Relaxed structures from a DFT study of Si on P's site at the P core of the perfect 60° dislocation in GaP (F-43m)

They can include metastable forms and reference structures, such as a clean host or a free molecule. Learned potentials proposed many of the starting structures, and made any amorphous part.

The defect in the dipole's cell (Ga288P287Si, charge -1), relaxed in r2SCAN:
576
Lattice="18.2202 -18.9769 -0.8794 21.7806 18.9769 0.4988 0 0 15.4207" pbc="T T T"
P 23.84 -0.395 -0.194
P 22.118 -3.555 0.01
Ga 17.625 -2.764 -0.009
Ga 24.337 -2.735 0.009
P 20.063 -6.718 0.143
Ga 22.281 -5.922 0.128
P 15.474 -3.602 0.07
Ga 11.161 -2.937 0.105
P 19.853 -16.203 0.184
Ga 15.483 -15.434 0.227
Ga 22.134 -15.4 0.192
P 22.295 -13.029 0.218
Ga 17.854 -12.253 0.236
Ga 24.565 -12.258 0.246
P 17.901 -9.889 0.237
P 24.619 -9.866 0.219
Ga 20.115 -9.084 0.2
P 26.878 -6.631 0.193
Ga 15.633 -5.958 0.193
Ga 29.132 -5.721 0.25
P 29.163 -3.27 0.157
P 15.645 -13.073 0.29
Ga 13.527 -9.158 0.349
Ga 26.873 -9.048 0.262
P 13.483 -6.832 0.346
Ga 31.623 -2.597 0.434
P 11.326 -9.915 0.472
P 32.186 -0.27 0.549
Ga 9.105 -6.12 0.565
P 38.911 -0.421 0.616
Ga 34.511 0.414 0.597
P 6.885 -6.781 0.677
P 9.092 -3.816 0.663
Ga 4.985 -2.745 0.833
P 35.044 2.748 0.781
Ga 30.897 3.785 0.94
Ga 33.108 6.745 0.91
P 5.559 -0.417 1.024
Ga 1.179 0.427 1.003
P 30.886 6.089 1.018
Ga 7.896 0.353 1.088
P 8.5 2.669 1.117
Ga 28.667 9.875 1.12
P 28.726 3.04 1.189
P 10.88 5.821 1.239
Ga 26.487 6.832 1.242
P 13.135 9.108 1.242
P 26.452 9.154 1.239
Ga 10.925 3.392 1.288
P 24.332 5.955 1.335
Ga 13.136 6.691 1.302
P 19.878 9.083 1.338
Ga 15.395 9.893 1.308
Ga 22.095 9.885 1.315
P 22.149 12.248 1.332
P 15.456 12.279 1.3
Ga 17.728 13.042 1.344
Ga 24.362 13.071 1.299
P 15.63 2.752 1.444
Ga 24.466 3.6 1.401
P 17.7 5.925 1.378
Ga 19.921 6.717 1.376
P 17.926 15.407 1.392
P 24.538 15.431 1.367
Ga 20.208 16.215 1.406
P 13.82 -0.473 1.53
P 22.311 2.758 1.489
Ga 17.853 3.555 1.468
Ga 15.993 0.392 1.606
P 20.524 -0.414 1.711
P 27.148 -0.332 1.716
Ga 22.697 0.41 1.694
P 18.756 -3.567 1.94
Ga 20.947 -2.762 1.91
Ga 29.065 0.874 1.904
P 25.573 -3.499 1.982
Ga 14.316 -2.8 1.95
Ga 27.834 -2.634 2.022
P 16.534 -16.236 2.142
Ga 18.776 -15.405 2.116
Ga 21.185 -12.239 2.145
P 21.24 -9.867 2.131
Ga 23.479 -9.077 2.137
P 16.742 -6.74 2.122
P 23.445 -6.698 2.072
Ga 18.932 -5.928 2.062
Ga 25.683 -5.878 2.098
P 12.198 -3.657 2.126
P 18.948 -13.04 2.157
Ga 14.588 -12.263 2.233
P 27.996 -9.892 2.211
Ga 16.802 -9.096 2.168
P 30.266 -6.596 2.209
Ga 12.35 -5.996 2.24
P 14.616 -9.922 2.261
Ga 32.56 -5.866 2.337
Ga 10.222 -9.161 2.415
P 32.72 -3.483 2.367
Ga 35.065 -2.744 2.44
P 10.195 -6.847 2.467
P 35.566 -0.409 2.521
Ga 37.857 0.398 2.539
Ga 5.847 -5.972 2.634
Ga 31.359 0.668 2.58
P 5.944 -3.628 2.729
Ga 8.154 -2.97 2.653
Ga 34.08 3.624 2.733
P 34.166 5.957 2.82
P 2.239 -0.393 2.912
P 31.883 2.947 2.851
P 8.786 -0.702 2.998
Ga 4.524 0.42 2.952
P 5.018 2.762 2.992
Ga 7.362 3.496 3.045
Ga 29.801 6.821 2.975
P 29.772 9.138 3.025
Ga 27.659 3.767 3.148
P 7.466 5.89 3.06
P 27.599 6.082 3.147
Ga 9.746 6.66 3.146
Ga 12.01 9.952 3.149
P 12.179 2.643 3.244
P 16.523 9.087 3.243
P 23.186 9.094 3.239
Ga 25.378 9.916 3.183
P 25.414 12.26 3.211
P 25.574 2.808 3.338
Ga 14.42 3.522 3.333
P 14.306 5.907 3.252
P 21.039 5.925 3.312
Ga 16.55 6.709 3.29
Ga 23.234 6.736 3.266
Ga 18.765 9.873 3.263
P 18.83 12.241 3.268
Ga 21.07 13.043 3.267
P 21.273 15.406 3.321
Ga 23.515 16.246 3.308
Ga 12.645 0.281 3.39
P 19.003 2.756 3.422
Ga 21.197 3.562 3.402
P 17.173 -0.414 3.582
Ga 19.36 0.4 3.592
Ga 25.999 0.483 3.613
P 23.855 -0.404 3.66
Ga 17.601 -2.758 3.833
P 15.443 -3.593 3.901
P 22.121 -3.554 3.865
Ga 24.343 -2.745 3.872
P 19.859 -16.204 4.032
Ga 22.142 -15.405 4.041
P 20.064 -6.715 3.997
Ga 15.62 -5.947 4.039
Ga 22.283 -5.921 3.984
P 29.171 -3.282 4.025
Ga 15.491 -15.43 4.084
P 15.648 -13.071 4.144
P 22.299 -13.032 4.071
Ga 24.569 -12.267 4.102
Ga 17.856 -12.249 4.09
P 17.903 -9.885 4.091
P 24.622 -9.871 4.075
Ga 20.116 -9.081 4.054
Ga 26.875 -9.053 4.12
P 26.88 -6.635 4.051
Ga 29.137 -5.736 4.109
Ga 11.196 -2.947 4.149
P 10.688 -0.673 4.117
Ga 13.512 -9.119 4.182
P 13.451 -6.779 4.158
P 11.32 -9.901 4.322
Ga 31.64 -2.625 4.294
Ga 9.102 -6.132 4.428
P 38.928 -0.421 4.446
P 6.883 -6.789 4.539
P 9.104 -3.838 4.545
P 32.268 -0.31 4.477
Ga 34.571 0.416 4.471
P 35.053 2.754 4.645
Ga 4.995 -2.746 4.685
Ga 1.2 0.425 4.841
Ga 30.898 3.784 4.828
Ga 33.108 6.755 4.769
P 5.55 -0.426 4.882
Ga 7.892 0.317 4.915
P 30.888 6.09 4.881
P 8.498 2.645 4.976
Ga 28.667 9.868 4.978
P 28.737 3.008 5.066
Ga 10.914 3.346 5.127
P 10.881 5.794 5.091
Ga 26.507 6.788 5.103
P 13.133 9.099 5.097
P 26.461 9.123 5.092
P 15.457 12.272 5.147
Ga 24.363 13.077 5.149
P 17.695 5.921 5.232
P 24.339 5.943 5.19
Ga 13.129 6.679 5.157
Ga 19.916 6.716 5.23
P 19.875 9.082 5.192
Ga 15.393 9.885 5.159
Ga 22.092 9.886 5.17
P 22.151 12.25 5.186
Ga 17.728 13.04 5.194
P 17.932 15.405 5.237
P 24.546 15.433 5.219
P 15.622 2.74 5.297
P 22.323 2.754 5.344
Ga 17.842 3.552 5.323
Ga 24.486 3.589 5.272
Ga 20.216 16.215 5.255
P 13.861 -0.494 5.41
Ga 16.015 0.383 5.477
P 20.521 -0.412 5.558
P 27.172 -0.334 5.59
Ga 22.705 0.405 5.554
P 18.745 -3.564 5.782
P 25.578 -3.5 5.842
Ga 14.345 -2.809 5.824
Ga 20.939 -2.761 5.76
Ga 29.102 0.849 5.843
P 23.447 -6.697 5.926
Ga 18.926 -5.925 5.911
Ga 27.843 -2.639 5.893
P 16.547 -16.235 5.993
Ga 18.783 -15.401 5.965
P 18.951 -13.037 6.008
Ga 21.187 -12.235 5.995
P 21.241 -9.865 5.983
Ga 16.799 -9.093 6.019
Ga 23.48 -9.076 5.989
P 16.735 -6.736 5.967
Ga 25.685 -5.879 5.956
Ga 14.586 -12.254 6.079
P 14.608 -9.91 6.092
P 27.996 -9.906 6.067
P 30.266 -6.607 6.068
Ga 12.368 -6.053 6.117
P 12.257 -3.731 6.068
Ga 32.562 -5.887 6.188
P 32.735 -3.512 6.217
Ga 10.219 -9.172 6.277
P 10.196 -6.86 6.329
Ga 35.078 -2.754 6.289
P 35.635 -0.426 6.362
Ga 37.895 0.397 6.375
Ga 5.845 -5.969 6.49
Ga 8.153 -2.966 6.523
Ga 31.406 0.666 6.471
P 5.942 -3.626 6.589
Ga 34.082 3.627 6.6
P 31.886 2.949 6.732
P 34.166 5.961 6.676
P 2.235 -0.391 6.77
Ga 4.528 0.415 6.809
P 5.015 2.757 6.849
Ga 29.797 6.81 6.842
P 8.788 -0.701 6.894
Ga 7.361 3.475 6.901
P 7.466 5.874 6.918
P 29.769 9.127 6.883
P 27.61 6.037 7.016
Ga 9.748 6.64 6.998
Ga 12.008 9.941 7.005
Ga 25.375 9.92 7.021
P 12.171 2.622 7.096
Ga 27.698 3.705 7.087
P 14.302 5.897 7.107
Ga 16.545 6.704 7.145
Ga 23.233 6.731 7.118
P 16.519 9.084 7.099
P 23.184 9.091 7.09
Ga 18.762 9.872 7.117
P 18.828 12.241 7.122
P 25.412 12.263 7.059
Ga 21.069 13.045 7.12
Ga 12.627 0.26 7.24
P 25.586 2.789 7.204
Ga 14.411 3.509 7.186
P 21.036 5.923 7.162
P 21.274 15.409 7.174
Ga 23.52 16.247 7.161
P 19 2.753 7.272
Ga 21.196 3.56 7.254
P 17.175 -0.421 7.45
Ga 19.358 0.398 7.447
P 23.868 -0.404 7.517
Ga 26.03 0.461 7.511
P 22.118 -3.556 7.714
Ga 17.616 -2.765 7.694
Ga 24.341 -2.746 7.732
P 20.061 -6.716 7.846
Ga 22.28 -5.922 7.836
P 15.465 -3.604 7.769
P 19.853 -16.201 7.885
Ga 15.5 -15.431 7.934
Ga 22.133 -15.395 7.89
P 22.295 -13.026 7.923
Ga 17.859 -12.25 7.942
Ga 24.565 -12.262 7.95
P 17.902 -9.887 7.94
P 24.62 -9.868 7.927
Ga 20.116 -9.082 7.906
P 26.88 -6.635 7.908
Ga 15.63 -5.959 7.899
P 29.181 -3.28 7.886
P 15.652 -13.071 7.988
Ga 13.521 -9.159 8.039
Ga 26.875 -9.053 7.972
P 13.476 -6.831 8.017
Ga 29.138 -5.73 7.966
Ga 11.194 -2.967 8.024
P 10.689 -0.695 8.018
Ga 31.662 -2.645 8.139
P 11.321 -9.919 8.179
Ga 9.103 -6.141 8.288
P 32.393 -0.367 8.275
P 38.911 -0.42 8.305
Ga 34.648 0.402 8.306
P 6.882 -6.789 8.393
P 9.1 -3.847 8.412
Ga 4.991 -2.747 8.544
P 35.068 2.75 8.499
Ga 33.098 6.738 8.63
Ga 1.169 0.431 8.685
Ga 30.858 3.754 8.715
P 30.88 6.067 8.743
P 5.544 -0.427 8.755
Ga 7.907 0.299 8.819
P 8.493 2.633 8.849
Ga 28.663 9.87 8.831
Ga 26.489 6.82 8.93
P 26.451 9.145 8.93
P 28.74 2.902 9.014
Ga 10.908 3.322 8.983
P 10.88 5.778 8.95
P 24.335 5.94 9.038
Ga 13.126 6.671 9.012
P 13.13 9.093 8.955
P 19.873 9.08 9.046
Ga 15.39 9.881 9.017
Ga 22.091 9.884 9.022
P 22.147 12.249 9.04
P 15.453 12.268 9.008
Ga 17.724 13.036 9.05
Ga 24.361 13.07 9.002
Ga 24.485 3.58 9.129
P 17.692 5.915 9.087
Ga 19.914 6.712 9.084
P 17.927 15.402 9.095
P 24.542 15.429 9.076
Ga 20.207 16.215 9.105
P 15.616 2.729 9.153
P 22.317 2.755 9.192
Ga 17.839 3.545 9.176
P 13.833 -0.51 9.302
Ga 16.001 0.37 9.342
P 20.517 -0.418 9.401
Ga 22.689 0.404 9.394
P 27.197 -0.332 9.471
P 18.757 -3.571 9.64
Ga 20.946 -2.765 9.615
P 25.569 -3.507 9.698
Ga 14.363 -2.818 9.691
Ga 27.829 -2.62 9.74
Ga 18.782 -15.404 9.824
P 21.236 -9.868 9.839
Ga 23.475 -9.078 9.843
P 16.745 -6.745 9.824
P 23.44 -6.702 9.78
Ga 18.933 -5.931 9.767
Ga 25.677 -5.879 9.811
P 16.546 -16.233 9.853
P 18.949 -13.039 9.865
Ga 14.593 -12.274 9.932
Ga 21.184 -12.238 9.852
P 14.622 -9.937 9.946
P 27.995 -9.901 9.92
Ga 16.805 -9.102 9.874
P 30.265 -6.599 9.926
P 12.292 -3.795 9.893
Ga 12.383 -6.112 9.962
Ga 32.561 -5.879 10.05
Ga 10.22 -9.183 10.13
P 32.733 -3.505 10.085
Ga 35.077 -2.75 10.148
Ga 29.108 0.778 10.136
P 10.198 -6.874 10.185
P 35.633 -0.424 10.244
Ga 31.46 0.589 10.196
Ga 5.844 -5.977 10.346
Ga 37.893 0.397 10.25
P 5.941 -3.632 10.447
Ga 8.158 -2.994 10.399
Ga 34.076 3.617 10.455
P 34.172 5.951 10.53
P 2.179 -0.39 10.613
Ga 4.439 0.437 10.622
P 31.898 2.904 10.579
P 4.997 2.767 10.696
Ga 7.346 3.499 10.75
Ga 29.783 6.821 10.686
P 29.767 9.134 10.734
P 7.459 5.891 10.767
Ga 9.744 6.648 10.845
P 8.775 -0.73 10.863
Ga 27.653 3.82 10.862
P 27.571 6.124 10.852
P 23.183 9.092 10.943
Ga 12.007 9.949 10.859
Ga 25.375 9.915 10.878
P 25.41 12.259 10.915
P 12.161 2.602 10.974
P 25.587 2.781 11.049
Ga 14.414 3.5 11.047
P 14.299 5.889 10.964
P 21.038 5.923 11.015
Ga 16.544 6.699 11.001
Ga 23.235 6.733 10.966
P 16.517 9.08 10.955
Ga 18.76 9.869 10.972
P 18.822 12.239 10.978
Ga 21.061 13.042 10.974
P 21.255 15.406 11.028
Ga 23.493 16.244 11.006
P 19.003 2.753 11.125
Ga 21.196 3.56 11.104
Ga 12.713 0.272 11.203
P 17.202 -0.423 11.298
Ga 19.379 0.399 11.298
Ga 25.957 0.414 11.32
P 23.797 -0.412 11.362
Ga 17.632 -2.766 11.55
P 15.483 -3.61 11.626
P 22.111 -3.563 11.573
Ga 24.328 -2.744 11.58
P 19.852 -16.203 11.747
P 20.059 -6.721 11.706
Ga 22.277 -5.927 11.693
P 29.177 -3.26 11.735
Ga 15.495 -15.433 11.796
Ga 22.132 -15.4 11.751
P 22.294 -13.028 11.781
Ga 17.856 -12.253 11.801
Ga 24.563 -12.258 11.807
P 17.9 -9.89 11.801
P 24.618 -9.865 11.783
Ga 20.113 -9.086 11.765
Ga 26.873 -9.047 11.826
P 26.88 -6.63 11.761
Ga 15.64 -5.967 11.754
Ga 29.135 -5.711 11.822
P 15.649 -13.073 11.853
Ga 13.536 -9.184 11.888
P 13.498 -6.865 11.862
Ga 11.246 -3.186 11.865
P 10.777 -0.884 11.908
P 11.328 -9.914 12.034
Ga 31.664 -2.596 11.998
Ga 9.099 -6.18 12.149
P 6.873 -6.804 12.25
P 38.911 -0.419 12.183
P 32.339 -0.312 12.168
Ga 34.597 0.397 12.179
P 9.093 -3.889 12.281
Ga 4.951 -2.75 12.378
P 35.066 2.742 12.354
Ga 30.872 3.791 12.528
Ga 33.105 6.747 12.476
P 5.418 -0.408 12.551
Ga 1.178 0.427 12.566
Ga 7.676 0.353 12.619
P 30.885 6.095 12.583
Ga 29.064 0.831 12.725
P 8.454 2.643 12.687
Ga 28.658 9.857 12.686
P 28.684 3.12 12.794
Ga 10.901 3.355 12.846
P 10.874 5.796 12.8
Ga 26.481 6.824 12.802
P 13.131 9.1 12.807
P 26.444 9.146 12.799
P 17.698 5.922 12.942
P 24.329 5.943 12.893
Ga 13.129 6.68 12.866
Ga 19.92 6.715 12.937
P 19.875 9.082 12.901
Ga 15.392 9.888 12.873
Ga 22.092 9.884 12.877
P 22.142 12.247 12.894
P 15.453 12.274 12.867
Ga 17.725 13.041 12.909
Ga 24.353 13.068 12.855
P 24.513 15.428 12.92
P 15.631 2.738 13.011
P 22.312 2.755 13.049
Ga 17.85 3.553 13.03
Ga 24.476 3.584 12.951
P 17.924 15.406 12.959
Ga 20.206 16.216 12.97
P 13.916 -0.486 13.188
Ga 16.068 0.384 13.194
P 20.513 -0.417 13.273
P 27.13 -0.297 13.297
Ga 22.684 0.405 13.26
P 18.755 -3.571 13.504
P 25.57 -3.494 13.546
Ga 14.377 -2.823 13.537
Ga 20.945 -2.764 13.474
P 23.443 -6.698 13.637
Ga 18.931 -5.932 13.627
Ga 27.817 -2.577 13.574
P 16.542 -16.236 13.712
Ga 18.779 -15.404 13.684
P 18.948 -13.04 13.723
Ga 21.185 -12.238 13.71
P 21.238 -9.867 13.696
Ga 16.8 -9.103 13.734
Ga 23.477 -9.075 13.7
P 16.742 -6.746 13.688
Ga 25.679 -5.87 13.662
Ga 14.582 -12.27 13.795
P 14.612 -9.927 13.821
P 27.995 -9.895 13.774
P 30.266 -6.596 13.777
Ga 12.414 -6.18 13.817
P 12.352 -3.887 13.755
Ga 32.559 -5.868 13.908
P 32.721 -3.491 13.946
Ga 10.219 -9.19 13.988
P 10.209 -6.883 14.044
Ga 35.064 -2.747 14.011
Ga 31.146 0.648 14.027
P 35.599 -0.419 14.114
Ga 37.87 0.396 14.12
Ga 5.821 -5.996 14.196
Ga 8.058 -2.997 14.221
P 5.87 -3.656 14.283
Si 10.698 -0.838 14.297
Ga 34.051 3.605 14.291
P 31.86 2.9 14.405
P 34.161 5.944 14.381
P 8.507 -0.682 14.512
P 2.214 -0.393 14.492
Ga 4.493 0.43 14.53
Ga 29.786 6.816 14.538
P 5.005 2.767 14.561
Ga 7.346 3.503 14.606
P 7.46 5.894 14.626
P 29.766 9.13 14.592
Ga 27.629 3.8 14.72
P 27.576 6.112 14.725
Ga 9.742 6.657 14.704
Ga 25.366 9.913 14.741
Ga 12.008 9.952 14.713
P 12.195 2.711 14.828
P 14.317 5.926 14.817
Ga 23.231 6.73 14.823
P 16.527 9.096 14.811
P 23.178 9.088 14.801
Ga 18.769 9.878 14.829
P 18.829 12.245 14.835
P 25.392 12.252 14.772
Ga 21.069 13.045 14.833
P 25.557 2.815 14.906
Ga 14.446 3.549 14.902
P 21.036 5.924 14.874
Ga 16.56 6.721 14.856
P 21.266 15.408 14.889
Ga 23.507 16.244 14.875
Ga 12.627 0.377 14.98
P 19.004 2.755 14.985
Ga 21.197 3.563 14.96
P 17.2 -0.419 15.17
Ga 19.376 0.402 15.168
Ga 25.988 0.486 15.153
